First-principles data

We ran r²SCAN on the (1 1 0) Ge2MnMoZr2 surface (P-4m2, no. 115) and found that its work function Φ is 3.99 eV.

When the (100) surface of NbNi4IrCuTe2 (C2/m) is calculated with r²SCAN (remark: on (100), next to Cu), the ΔE‡_diss from H2O(g) (r²SCAN) is 1.76 eV, the dissociation barrier of adsorbed H2O (r2SCAN) is 2.17 eV, the transition-state (TS) energy for H2O splitting at the r2SCAN level is 1.76 eV and the E_ads(dissociated H2O, adjacent fragments, r2SCAN) is 1.10 eV.

When the (0001) Au2N5Ti6 surface (R-3m, no. 166) is calculated with r²SCAN, the surface formation energy is 0.93 J/m^2.

When Zn4SeS3 (P3m1) is calculated with r2SCAN+rVV10, the density is 4.51 g cm⁻³, the energy relative to competing phases is 12 meV per atom and the E_coh per atom is 3.26 eV atom⁻¹.

We ran r2SCAN+rVV10, against HSE06's band edges on interstitial H in Be5Sb2Te4 (I-4m2) and found that its formation energy of interstitial H⁺ with the Fermi level at the valence band maximum is 1.42 eV.

When Zr5Sn4O15 (P-1) is calculated with r²SCAN, the shear modulus μ is 48 GPa and the tensile modulus is 127 GPa.

When the (0 1 0) Cr2O6Rh surface (Cmmm, no. 65) is calculated with r²SCAN, the surface formation energy is 1.20 J/m^2.

We ran GW (G0W0@r2SCAN) on Sc4O4(OH)2S (R-3m) and found that its calculated energy band gap is 4.18 eV.

When O4SiZn2 phase IV is calculated with r²SCAN, the enthalpy of formation is -2.22 eV atom⁻¹. Experiment gives O4SiZn2 (R-3) a formation enthalpy of -1636.7 kJ/mol (298 K).

When LuPuO4 (R-3m) is calculated with r2SCAN, Reuss's bound at 300 K, the bulk modulus (Reuss bound) at 300 K calculated with r²SCAN is 193.5 GPa.

We ran r²SCAN on Ge2LaOs2 (I4/mmm, no. 139) and found that its density is 11.69 g cm⁻³, its energy relative to competing phases is 17 meV per atom, its E_coh per atom is 6.05 eV atom⁻¹ and its N(E_F) is 0.48 per eV per atom.

When the (101) surface of Ni3GaGe2Si3 (Imm2) (sites: 2) is calculated with RPA, on RPBE's structures, the E_ads(H) from the RPA is -0.06 eV, the CO adsorption energy (RPA) is 0.09 eV and the adsorption energy difference (H minus CO) in the random phase approximation is -0.15 eV.